DFT results

Task: estimate the PBEsol on r2SCAN+rVV10 geometries result for a shorted capacitor of polar (Pca21) ZrO2 (001) between Ti-ended TiN(111) electrodes (8 cation planes thick, rock-salt TiN strained to fit the film, abrupt single-domain model, polarization counted from cubic fluorite, with 1/2 O removed for each outermost cation at its top interface, at the top electrode) (remark: the same calculation in r2SCAN+rVV10 missed its lab check; a band edge is near the Fermi level in r2SCAN+rVV10, so carriers may spill into the film; electrons in the film probably pin an interface's barrier; includes any change in the interface's bonding).
Answer: change in the electron barrier on polarization switching (pointing away from the electrode minus toward it) 0.45 eV

Q: What does LDA on r2SCAN+rVV10 geometries give for a shorted capacitor of polar (Pca21) Hf0.5Zr0.5O2 (001) between Mo(110) electrodes (8 cation planes thick, ordered alloy, bcc Mo strained to fit the film, abrupt single-domain model, polarization counted from cubic fluorite, with V in place of all the outermost cations and 1/2 O added for each outermost cation at its top interface, at the bottom electrode) (remark: the same calculation in r2SCAN+rVV10 missed its lab check; sensitive to spin; includes any change in the interface's bonding)?
A: The change in the electron barrier on polarization switching (pointing away from the electrode minus toward it) is 0.20 eV.